Computed values

compound; functional; remark; calculated electronic band gap ignoring tail states [eV]
melt-quenched amorphous Ga₁₃As₃₃Se₁₂.₄S₄₁.₆; hybrid DFT (HSE06); a learned potential made the glass; 2.268
melt-quenched amorphous Si₁₀As₂₁Te₂₆.₂Se₄₂.₈; hybrid DFT (HSE06); a learned potential made the glass; 1.926
melt-quenched amorphous As₅₇Te₃₈.₇Se₄.₃; hybrid DFT (HSE06); a learned potential made the glass; 1.392
melt-quenched amorphous Ga₁₃Si₁₄Te₇₃; hybrid DFT (HSE06); a learned potential made the glass; 1.405